First-principles data

When a bilayer of GaSe-type Ga2SeTe (Se-Ga-Ga-Te from the bottom) on SnSe2 in AbC CaaC stacking (registry given bottom first, anions in caps, strained to a shared lattice constant a) is calculated with optB86b-vdW (remark: not checked against measurements; rough, as the gap is nearly or fully closed; sensitive to the choice of valence shells), the energy relative to AbC AbbA stacking is 94.96 meV per unit cell and the interlayer distance between facing atomic planes is 3.819 Å.

When a bilayer of GaSe-type GaInS2 (S-Ga-In-S from the bottom) on HfSe2 in AbC CaaC stacking (sites lettered from the bottom, anions in capitals, strained to a common lattice) is calculated with HSE06-D3(BJ) on r²SCAN+rVV10 geometries (remark: not checked against measurements; sensitive to the layer spacing, which this method didn't relax), the energy relative to AbC AbbA stacking is 121.46 meV per unit cell.

When a bilayer of GaSe-type GaInS2 (S-In-Ga-S from the bottom) on SnS2 in AbC BccB stacking (sites lettered from the bottom, anions in capitals, strained to a common lattice) is calculated with optB86b-vdW (remark: not checked against measurements), the energy relative to AbC AbbA stacking is 1.22 meV per unit cell, the interlayer distance between facing atomic planes is 3.007 Å, the ΔV (top vacuum − bottom vacuum) is 401.8 mV, the rigid-layer shear (C) mode frequency is 16.6 cm^-1 and the interlayer breathing frequency ω_LB in the rigid-layer model is 31.1 cm^-1.

We ran HSE06-D3(BJ) on r²SCAN+rVV10 geometries on a parallel bilayer of GaSe-type InS on ZrSe2 midway between AbC AbbA and AbC BccB stacking (registry given bottom first, anions in caps, strained to a shared lattice constant a) (remark: not checked against measurements; sensitive to the layer spacing, which this method didn't relax) and found that its energy relative to AbC AbbA stacking is 36.91 meV per unit cell.

When a bilayer of GaSe-type GaInS2 (S-Ga-In-S from the bottom) on ZrS2 in AbC CaaC stacking (registry given bottom first, anions in caps, strained to a shared lattice constant a) is calculated with HSE06-D3(BJ) on r²SCAN+rVV10 geometries (remark: not checked against measurements; sensitive to the layer spacing, which this method didn't relax), the energy relative to AbC AbbA stacking is 111.55 meV per unit cell.

We ran optB86b-vdW on a bilayer of GaSe-type Ga2SSe (S-Ga-Ga-Se from the bottom) on ZrS2 midway between AbC AbbA and AbC BccB stacking (registry given bottom first, anions in caps, strained to a shared lattice constant a) (remark: not checked against measurements; sensitive to the choice of valence shells) and found that its energy relative to AbC AbbA stacking is 23.33 meV per unit cell and its interlayer distance between facing atomic planes is 3.135 Å.